Calculated properties

Ti3Co2Al3 [P-62m] | HSE06 hybrid DFT | bulk modulus B0 154 GPa
BaTa₇O₉ [P4/mmm, No. 123] | PET-OMAD-S (machine-learned potential) | bulk modulus B0 224 GPa